Compound; Space group; System; Functional; Remark; Result; measured
Cu2CdGeSe3S; Cm; -; r2SCAN+rVV10; -; "modulus of elasticity in shear 25 GPa; E-modulus 68 GPa"; -
Hf2MoO6; P-1, #2; -; DFT-HSE06; -; calculated VBM–CBM gap 1.93 eV; -
Hf2Zn; I4/mmm, #139; -; DFT-r2SCAN; -; "modulus of elasticity in shear 65 GPa; E-modulus 166 GPa"; -
HfZr3C2; P-3m1, #164; -; DFT-r2SCAN; -; calculated VBM–CBM gap 0.00 eV; -
wurtzite InN; -; -; the RPA on the bulk modulus (on r2SCAN's orbitals); -; B_RPA 141 GPa; bulk modulus = 126 GPa (wurtzite)
HoTa7O19; P-6c2; (0001) surface; DFT-r2SCAN; -; surface energy 1.49 J m⁻²; -
WAl; P4/nmm; -; DFT-r2SCAN; -; magnetic moment 0.00 μB per atom; -
RhAs2; P2_1/c, #14; -; DFT-r2SCAN; -; "modulus of elasticity in shear 92 GPa; E-modulus 228 GPa"; -
Ti4C3N; R-3m, #166; -; the RPA on formation and cohesion (on r2SCAN's orbitals); from hcp Ti; random-phase-approximation (RPA) formation energy -1.16 eV per atom; -
Co8Pt3; I4/mmm, #139; -; DFT-r2SCAN; -; "site magnetic moment (max.) 2.12 μ_B; magnetization 1.44 T; modulus of the electron spin polarization P(E_F) 63 %; energy of the lowest non-ferromagnetic order relative to the ferromagnetic state 7 meV per magnetic atom"; -
Ruddlesden–Popper Sr3V2O7; I4/mmm, #139; along: 0 0 1; DFT-r2SCAN; -; "ideal tensile strength σ_ideal 11.2 GPa; critical tensile strain ε_c at peak stress 11 %"; -
K2SiN2; Ibam; (130) surface; DFT-r2SCAN; -; surface energy 0.36 J m⁻²; -